Computed values

crystal & space group & system & theory & remark & result \\
\hline
reaction of Si(OH)₃(N(SiH₃)₂) with H₃PO₄ in water to give Si(OH)₃(OP(O)(OH)₂) and SiH₃(NHSiH₃) & - & undissociated molecules at 1 mol/L in pure water, no explicit solvent & ωB97M-V/SMD//B3LYP-D4 & checked against only a few measurements & ΔG_rxn at 25 °C -32.2 kJ mol⁻¹; electronic energy of reaction -31.3 kJ mol⁻¹ \\
oxygen vacancy in amorphous gallium–zinc oxide (Ga:Zn atomic ratio 1:1) & - & mean over O sites bonded to 2 Ga + 1 Zn & DFT-r2SCAN & a learned potential made the glass; not checked against measurements & ΔE vs the average O site for the +2 charge state 0.12 eV \\
F_O in the Ru(0001)/a-SiO₂/Ru(0001) stack with 1.1 excess O per nm² & - & 4.6 Å from the electrode's outer plane at interface 1, in the amorphous SiO2, at a site bonded to 2 Si, 10.5×10¹³ per cm² & DFT-HSE06 & one site in one model; includes a wider rearrangement of the stack; includes a false magnetism of the electrode; far spins add noise; not checked against measurements & E_f at the electrode's EF (F₂ and O₂ molecule references) 1.71 eV \\
substitutional Cl at the Al site of the Σ5 (310)[001] symmetric tilt grain boundary in CsCl-type RuAl & - & one solute atom per 0.84 nm² & DFT-PBEsol & not checked against measurements & solute binding energy at the most stable site relative to a substitutional site in bulk RuAl, negative if bound -1.82 eV \\
bare GaAs(110) & - & reaction MoO2Cl2 → MoO2Cl* + Cl* (dissociative adsorption), 1.35 nm² cell & HSE06-D3(BJ)//r²SCAN+rVV10 & not checked against measurements & E_ads before reaction (negative = bound) -1.60 eV; E(product) − E(separated reactants) -1.99 eV \\
gaseous Sc(SiH3)3⁻ & - & doublet, anion of: tris(silyl)scandium & ωB97X-D3(BJ) & - & centre-to-ligand Sc–Si distance 2.817 angstrom; minimum Si-Sc-Si angle 118 deg; largest Si–Sc–Si bond angle 122 deg \\
clean Si(100)-p(2×2) with buckled dimers & - & C atom (bonded to 3 H and N; one of 6 alike) of intact adsorbed ZrCp(NMe2)3, coverage 0.85 per nm² & r²SCAN ΔSCF on r²SCAN+rVV10 geometries & its lab check passed, but had no case like this; partly dissociated, with a bond stretched by over 18% & binding energy Eb of the carbon 1s level with respect to the vacuum level of the surface without adsorbates (calibrated to one measured line) 291.27 eV \\
bulk In2O3 & Ia-3 & etch reaction 1/2 In2O3(s) + 3 HCl(g) + 2 CO(g) → InCl3(CO)2(g) + 1.5 H2O(g) & ωB97M-V//r²SCAN+rVV10 & only r2SCAN+rVV10 has a lab check's verdict & ΔE_overall per atom removed -0.77 eV \\